Computed values

zircon (ZrSiO4), +4.5% biaxial strain in the (110) plane, other dimensions held by r²SCAN -> lowest zone-center optical phonon frequency (negative if imaginary) 145.8 cm⁻¹, ⟨ε_∞⟩ 3.989, static refractive index n(0) averaged over directions 1.997 [lab value: unstrained ZrSiO4 (zircon, I41/amd): electronic permittivity 3.84 (at optical frequencies, approximate), refractive index 1.94 (orientation-averaged, visible, relative to air)]
Sr3VBiO8 (space group R3m, #160) by r²SCAN -> lowest zone-center optical phonon frequency (negative if imaginary) -171.0 cm⁻¹, ⟨ε_∞⟩ 3.774, static refractive index n(0) averaged over directions 1.943
CuSnAsTe (space group R3m, #160) by PET-MAD-S 1.6 (machine-learned potential) -> lowest zone-center optical phonon frequency (negative if imaginary) 38.18 cm⁻¹
Ag2Cu3Al2 (space group C2/m), -1% uniaxial strain along [001] by r²SCAN -> lowest zone-center optical phonon frequency (negative if imaginary) 77.31 cm⁻¹
BaCuF4 (space group P4/mbm, #127) by HSE06 -> lowest zone-center optical phonon frequency (negative if imaginary) 37.11 cm⁻¹
BiInSe2 (space group R3m, #160) by r²SCAN -> lowest zone-center optical phonon frequency (negative if imaginary) 46.48 cm⁻¹, average κ_L at 300 K 1.031 W/m-K, κ_L (⊥ c, 300 K) 1.339 W/m-K, lattice thermal conductivity parallel to c (300 K) 0.415 W/m-K, average lattice thermal conductivity of the isotopically pure crystal at 300 K 1.032 W/m-K
Sr3Sc4O9 (space group R-3, #148) by rigid-ion Morse (force field) -> lowest zone-center optical phonon frequency (negative if imaginary) -128.6 cm⁻¹
Ba2LuAsO6 (space group Fm-3m, #225) by PBEsol -> lowest zone-center optical phonon frequency (negative if imaginary) 122.1 cm⁻¹, ⟨ε_∞⟩ 4.612, average κ_L at 300 K 7.778 W/m-K, average lattice thermal conductivity of the isotopically pure crystal at 300 K 7.804 W/m-K, static refractive index n(0) averaged over directions 2.148, refractive index difference n_e − n_o 0.000
Co3CuAl2 (space group P4mm, #99), +3% biaxial strain in the (001) plane, other dimensions held by r²SCAN -> lowest zone-center optical phonon frequency (negative if imaginary) 126.8 cm⁻¹
BN (space group P-6m2), -3% uniaxial strain along [1-100] by GFN1-xTB (tight binding) -> lowest zone-center optical phonon frequency (negative if imaginary) 10.93 cm⁻¹
VF5 (space group P4/n), at 1.5 GPa by HSE06+D3 -> lowest zone-center optical phonon frequency (negative if imaginary) 63.14 cm⁻¹
YGaO3 (space group R32, #155) by r²SCAN -> lowest zone-center optical phonon frequency (negative if imaginary) 129.6 cm⁻¹, average κ_L at 300 K 3.232 W/m-K, κ_L (⊥ c, 300 K) 3.571 W/m-K, lattice thermal conductivity parallel to c (300 K) 2.555 W/m-K, average lattice thermal conductivity of the isotopically pure crystal at 300 K 3.234 W/m-K
Li5NBr2 (space group Immm, #71), +2.25% shear strain between [010] and [100] by PBEsol -> lowest zone-center optical phonon frequency (negative if imaginary) 79.27 cm⁻¹
ordered SnS1.5Te0.5 (space group P3m1, #156) by r2SCAN+rVV10 -> lowest zone-center optical phonon frequency (negative if imaginary) 23.00 cm⁻¹
Zr3Ga5 (space group Pmmm, #47) by HSE06 -> lowest zone-center optical phonon frequency (negative if imaginary) 92.76 cm⁻¹
Ba4PBiO (space group I4mm, #107) by r²SCAN -> lowest zone-center optical phonon frequency (negative if imaginary) 30.89 cm⁻¹
copper(III) fluoride (CuF3) (space group R-3c, #167), +1.2% biaxial strain in the (10-10) plane by PBEsol -> lowest zone-center optical phonon frequency (negative if imaginary) 80.50 cm⁻¹
C49 TiSi2 (space group Cmcm), +1.5% uniaxial strain along [001] by HSE06 -> lowest zone-center optical phonon frequency (negative if imaginary) 202.4 cm⁻¹
CsRb2Cl3 (space group P-3m1, #164) by LDA -> lowest zone-center optical phonon frequency (negative if imaginary) 54.96 cm⁻¹
YbIn2Sb2 (space group P-3m1, #164), on the lattice of YbCd2Sb2 by MACE-MPA-0 (machine-learned potential) -> lowest zone-center optical phonon frequency (negative if imaginary) 48.26 cm⁻¹
LaYCuZn (space group F-43m), on the lattice of LaYAgZn by r²SCAN -> lowest zone-center optical phonon frequency (negative if imaginary) 57.64 cm⁻¹
chalcopyrite copper aluminum ditelluride, -3% biaxial strain in the (100) plane by PBEsol -> lowest zone-center optical phonon frequency (negative if imaginary) 51.51 cm⁻¹
PbSi4C (space group Imm2) by PBEsol -> lowest zone-center optical phonon frequency (negative if imaginary) 63.75 cm⁻¹
Ca5OSe4 (space group I-4m2) by MACE-MPA-0+D3(BJ) (machine-learned potential) -> lowest zone-center optical phonon frequency (negative if imaginary) 19.69 cm⁻¹